First-principles data

compound & case & method & remark & result \\
\hline
(2×2)-O/Ru(0001) (0.25 ML, hcp hollow) & surface O atom (bonded to H and 2 Ru; 0.5 Å above the adsorbate-free surface's top heavy atom) beside the adsorbed product of the step H2S → SH* + H* (H2S dissociates at a bond to H), coverage 0.99 per nm² & r2SCAN ΔSCF on r2SCAN+rVV10 geometries & the product may have lower forms & EB(O 1s) (EF = 0, calibrated to one experimental line) 530.62 eV \\
NiAl(110) (clean surface) & O atom (bonded to C; O-C 1.17 Å) of intact adsorbed Co(CO)3(NO), coverage 1.08 per nm² & r2SCAN ΔSCF on r2SCAN+rVV10 geometries & its lab check passed, but had no case like this & EB(O 1s) (EF = 0, calibrated to one experimental line) 531.36 eV \\
bare Ir(111) surface & O atom (bonded to C and Si, and to Ir of the surface; one of 2 alike) of intact adsorbed Si(OEt)4, coverage 0.98 per nm² & r2SCAN ΔSCF on r2SCAN+rVV10 geometries & its lab check passed, but had no case like this & EB(O 1s) (EF = 0, calibrated to one experimental line) 532.25 eV \\
(101)-oriented α-cristobalite SiO₂ with a single-silanol surface concentration of 4.9 × 10¹⁴ cm⁻² & O atom (in C4H11O3Si; bonded to C and Si; accepting an H bond from O) of the adsorbed product of the step O-Si(OEt)3* + H2O → O-Si(OH)(OEt)2* + EtOH (earlier: Si(OEt)4 binds at O-H and loses OEt as EtOH), coverage 0.61 per nm² & r2SCAN ΔSCF on r2SCAN+rVV10 geometries & its lab check passed, but had no case like this; the product may have lower forms & O 1s binding energy (referenced to the vacuum level of the adsorbate-free surface, calibrated to one measured line) 538.20 eV; O 1s chemical shift referenced to the substrate's own O 1s line 0.23 eV; O 1s core-level shift excluding final-state screening, relative to the same line of the substrate 0.20 eV; final-state relaxation term in BE(O 1s) − BE(substrate O 1s) 0.03 eV \\
clean α-Al₂O₃(0001) slab & surface O atom (bonded to 3 Al, and to Ti of the adsorbate; 0.1 Å below the adsorbate-free surface's top heavy atom; O-Al 1.79 to 1.98 Å, O-adsorbate Ti 2.19 Å) beside intact adsorbed TiCl4, coverage 0.73 per nm² & HSE06 ΔSCF on r2SCAN+rVV10 geometries & its lab check passed, but had no case like this; partly dissociated, with a bond stretched by over 18% & O 1s binding energy (referenced to the vacuum level of the adsorbate-free surface, calibrated to one measured line) 536.02 eV; O 1s chemical shift referenced to the substrate's own O 1s line 0.79 eV \\
amorphous HfO2 with 6.7 OH per nm² & surface O atom (bonded to H and Hf, and to Hf of the adsorbate; level with the adsorbate-free surface's top heavy atom; one of 2 alike) beside intact adsorbed HfI4, coverage 0.84 per nm² & PBEsol ΔSCF on r2SCAN+rVV10 geometries & its lab check passed, but had no case like this; one small patch, and a learned potential made the glass & O 1s binding energy (referenced to the vacuum level of the adsorbate-free surface, calibrated to one measured line) 536.41 eV; O 1s chemical shift referenced to the substrate's own O 1s line 1.89 eV \\
bare, unpassivated amorphous InGaZnO₄ & O atom (bonded to H and C, and to Zn of the surface; donating an H bond to O) of intact adsorbed MeOH, coverage 0.86 per nm² & HSE06 ΔSCF on r2SCAN+rVV10 geometries & its lab check passed, but had no case like this; one small patch, and a learned potential made the glass & O 1s binding energy (referenced to the vacuum level of the adsorbate-free surface, calibrated to one measured line) 539.14 eV; O 1s chemical shift referenced to the substrate's own O 1s line 3.09 eV \\
4H-SiC(0001) with each outermost Si capped by one OH & surface O atom (bonded to Si, and to Hf of the adsorbate; level with the adsorbate-free surface's top heavy atom) beside the adsorbed product of the step O-H* + Hf(NMe2)4 → O-Hf(NMe2)3* + HNMe2, coverage 1.02 per nm² & r2SCAN ΔSCF on r2SCAN+rVV10 geometries & its lab check passed, but had no case like this; an idealized termination; the product may have lower forms & O 1s binding energy (referenced to the vacuum level of the adsorbate-free surface, calibrated to one measured line) 534.86 eV \\
amorphous HfO2 on amorphous Al2O3 & mean line of the regular O atoms inside the amorphous HfO2 in a stack & HSE06 ΔSCF & one small model of the interface & EB(O 1s) with respect to the VBM of a-HfO₂, calibrated with a single experimental peak 527.45 eV \\
La-doped HfO₂/SiO₂ dielectric stack on the (001) surface of silicon & mean line of the regular O atoms inside the amorphous HfO2 in a stack & HSE06 ΔSCF & one small model of the interface; includes this model's interface dipole & O 1s core-level binding energy referenced to the Si VBM, calibrated against one measured line 529.96 eV \\
hydroxylated β-Ga2O3(010), with 5.8 terminal OH and 5.8 bridging OH per nm² & surface O atom (bonded to H and Ga; accepting 2 H bonds from O; 0.6 Å below the surface's top heavy atom; one of 2 alike) & HSE06 ΔSCF on r2SCAN+rVV10 geometries & its lab check passed, but had no case like this & O 1s BE (vs. E_vac, one-point calibration to experiment) 536.89 eV; O 1s chemical shift referenced to the substrate's own O 1s line 1.13 eV \\
MgO(100) (clean surface) & surface O atom (bonded to 5 Mg, and to C of the adsorbate; 0.1 Å above the adsorbate-free surface's top heavy atom) beside intact adsorbed CO2, coverage 0.71 per nm² & PBEsol ΔSCF on r2SCAN+rVV10 geometries & - & O 1s binding energy (referenced to the vacuum level of the adsorbate-free surface, calibrated to one measured line) 536.41 eV; O 1s chemical shift referenced to the substrate's own O 1s line 2.37 eV \\
TiN(111), with a full layer of O in the places of the next N & surface O atom (bonded to 3 Ti; level with the surface's top heavy atom; one of 12 alike) & r2SCAN ΔSCF on r2SCAN+rVV10 geometries & its lab check passed, but had no case like this; an idealized termination & EB(O 1s) (EF = 0, calibrated to one experimental line) 529.99 eV \\
hydroxylated wurtzite ZnO(0001), with 5.6 bridging OH per nm² & surface O atom (bonded to H and 2 Zn; accepting an H bond from O; 0.2 Å above the adsorbate-free surface's top heavy atom) beside reacted EtSH (split into C2H5S (on Zn) and H (on O)), coverage 0.92 per nm² & PBEsol ΔSCF on r2SCAN+rVV10 geometries & its lab check passed, but had no case like this; the slab has an unscreened polarization field; the slab's own field lowers the top's lines by roughly 0.2 eV against the substrate's; other products may be lower & O 1s binding energy (referenced to the vacuum level of the adsorbate-free surface, calibrated to one measured line) 534.86 eV; O 1s chemical shift referenced to the substrate's own O 1s line 1.33 eV \\
Si(100)-(2×1) with the dangling bond of every dimer atom saturated by one H & O atom (in CH3O2; bonded to H and C) of reacted HCOOH (turned into CH3O2 (with H from the slab, on Si)), coverage 0.85 per nm² & HSE06 ΔSCF on r2SCAN+rVV10 geometries & other products may be lower & O 1s binding energy (referenced to the vacuum level of the adsorbate-free surface, calibrated to one measured line) 537.59 eV \\
bare Rh(111) surface & O atom (bonded to C; O-C 1.14 Å; one of 2 alike) of intact adsorbed dicobalt hexacarbonyl tert-butylacetylene, coverage 1.01 per nm² & r2SCAN ΔSCF on r2SCAN+rVV10 geometries & its lab check passed, but had no case like this; at best metastable, as a reacted form is lower & EB(O 1s) (EF = 0, calibrated to one experimental line) 532.74 eV \\